Calculated properties

formula	space group	case	method	average distance from each atom to its closest neighbor [angstrom]	slab thickness between the outermost nuclei [angstrom]	shortest interatomic distance [angstrom]
trigonal NiCuAl(11$\bar{2}$0) slab	#156	t$_{film}$ = 5.4 Å	PBE	2.405	4.271	2.329